At the r²SCAN level, Fe2Rh [P4/mmm, tetragonal] shows a states at the Fermi level per eV per atom of its element (Fe 3d) of 0.33 and a states at the Fermi level per eV per atom of its element (Rh 4d) of 0.12. According to r²SCAN, TaTi2Zr [P4/mmm, tetragonal] has a states at the Fermi level per eV per atom of its element (Zr 4d) of 0.79, a states at the Fermi level per eV per atom of its element (Ti 3d) of 0.81 and a states at the Fermi level per eV per atom of its element (Ta 5d) of 0.42.